Formula, System, Functional, Remark, "log10 of the equilibrium site occupancy (fraction of sites) by the intact molecule at 400 °C, neglecting reactions"
"amorphous SiO2 dried to 1.4 free OH per nm², with strained Si atoms exposed", "MoCl5 adsorbed on a full inhibitor layer of butanethiol (bound by BuSH → C4H9S* + H*; 0.7 per nm²), 1.45 nm² cell, gas at 10 Pa", transition-state theory on HSE06-D3(BJ)//r2SCAN+rVV10, not checked against measurements; one patch of a glass that a learned potential made; the slab has a lower form; with estimated vibrations, -7.1